Relaxed structures from a DFT study of these cases:
- MoO2Cl2 adsorbed on aminated monoclinic HfO2(001), with 3.8 bridging NH2 and 3.8 bridging OH per nm²
- the reaction MoO2Cl2 → MoO2Cl* + Cl* on aminated monoclinic HfO2(001), with 3.8 bridging NH2 and 3.8 bridging OH per nm²
- the reaction N-H* + MoO2Cl2 → N-MoO2Cl* + HCl on aminated monoclinic HfO2(001), with 3.8 bridging NH2 and 3.8 bridging OH per nm²
- the reaction O-H* + MoO2Cl2 → O-MoO2Cl* + HCl on aminated monoclinic HfO2(001), with 3.8 bridging NH2 and 3.8 bridging OH per nm²
- the reaction MoO2Cl2 → MoO2Cl(H)* + Cl* (addition of the surface's O-H to its oxo ligand, with what it took from the surface in brackets, in which further bonds part too) on aminated monoclinic HfO2(001), with 3.8 bridging NH2 and 3.8 bridging OH per nm²

They can include metastable forms and reference structures, such as a clean host or a free molecule. Learned potentials proposed many of the starting structures, and made any amorphous part.

A slab (ClH23Hf32MoN8O66), relaxed in r2SCAN+rVV10 with the first 40 atoms held:
131
Lattice="10.179 0 0 0 10.3684 0 0 0 30" pbc="T T F"
H 4.284 1.05 6.001
H 9.374 1.047 6
H 4.287 6.232 6
H 9.374 6.232 6.001
H 3.098 2.048 6.49
H 8.188 2.046 6.488
H 3.101 7.232 6.486
H 8.187 7.23 6.488
N 3.767 1.36 6.815
N 8.857 1.359 6.814
N 3.769 6.544 6.813
N 8.856 6.543 6.814
O 4.429 3.962 7.258
O 9.518 3.962 7.258
O 4.428 9.146 7.258
O 9.518 9.146 7.258
H 0.518 0.019 7.366
H 5.608 0.019 7.366
H 0.519 5.203 7.366
H 5.607 5.203 7.37
O 1.145 0.739 7.639
O 6.234 0.739 7.64
O 1.146 5.924 7.638
O 6.234 5.924 7.642
Hf 2.993 4.974 8.156
Hf 8.082 4.974 8.157
Hf 2.992 10.158 8.157
Hf 8.082 10.158 8.157
Hf 5.071 2.412 8.382
Hf 10.161 2.412 8.382
Hf 5.071 7.597 8.382
Hf 10.16 7.596 8.382
O 1.775 3.385 8.637
O 6.864 3.384 8.637
O 1.775 8.568 8.637
O 6.864 8.569 8.637
O 3.574 1.24 9.471
O 8.664 1.239 9.47
O 3.574 6.424 9.47
O 8.663 6.423 9.471
O 4.039 3.896 9.77
O 9.126 3.897 9.773
O 4.046 9.083 9.768
O 9.125 9.081 9.778
O 0.776 1.7 10.331
O 5.875 1.689 10.33
O 0.78 6.878 10.33
O 5.871 6.875 10.327
Hf 2.467 7.959 10.647
Hf 2.465 2.773 10.653
Hf 7.555 2.777 10.658
Hf 7.548 7.965 10.662
Hf 4.712 0.218 11.114
Hf 9.783 0.224 11.108
Hf 4.701 5.402 11.103
Hf 9.78 5.41 11.109
O 1.335 9.51 11.327
O 1.317 4.301 11.359
O 6.408 4.293 11.369
O 6.418 9.489 11.383
O 3.128 6.511 12.04
O 8.211 6.524 12.048
O 3.13 1.329 12.057
O 8.213 1.335 12.064
O 3.617 3.831 12.324
O 8.708 3.837 12.328
O 3.636 9.015 12.307
O 8.72 9.036 12.343
O 0.341 0.859 13.013
O 5.425 0.867 13.035
O 0.32 6.038 13.01
O 5.438 6.051 12.996
Hf 2.049 4.959 13.245
Hf 2.064 10.119 13.226
Hf 7.152 4.949 13.269
Hf 7.165 10.144 13.308
Hf 4.266 2.391 13.728
Hf 9.357 2.384 13.726
Hf 4.31 7.578 13.701
Hf 9.379 7.603 13.726
O 0.963 8.567 13.921
O 0.872 3.487 14.037
O 5.942 3.485 14.044
O 5.991 8.653 14.023
O 2.654 1.253 14.649
O 2.726 6.453 14.601
O 7.802 6.466 14.61
O 7.777 1.308 14.657
O 3.165 3.944 14.883
O 8.259 3.946 14.893
O 3.213 9.118 14.869
O 8.278 9.157 14.942
O 10.059 1.82 15.705
O 4.982 6.982 15.708
O 10.08 6.976 15.727
H 0.915 0.033 15.834
O 4.883 1.831 15.761
Hf 1.645 2.82 15.943
Hf 1.719 7.87 15.932
Hf 6.715 2.779 15.988
Hf 6.78 7.942 15.977
Hf 3.75 0.154 16.211
Hf 3.782 5.388 16.219
Hf 8.837 5.394 16.225
O 0.539 9.634 16.291
Hf 8.763 0.297 16.403
O 0.545 4.472 16.694
O 5.619 4.467 16.735
O 5.554 9.62 16.676
H 1.156 5.174 17.033
H 6.256 5.186 17.014
H 6.165 10.359 16.985
O 2.397 6.423 17.147
O 7.401 6.389 17.126
O 2.24 1.219 17.186
O 7.195 1.225 17.158
N 2.986 3.782 17.52
N 8.095 3.786 17.531
N 2.76 9.148 17.547
N 7.989 8.984 17.567
H 3.681 3.106 17.816
H 8.768 3.094 17.847
H 8.682 8.32 17.898
O 9.934 0.731 18.22
H 3.224 8.516 18.193
H 2.499 4.07 18.363
H 7.591 4.073 18.364
H 7.5 9.286 18.404
Mo 1.357 10.339 18.477
Cl 0.511 8.273 19.258
O 2.008 0.554 19.908
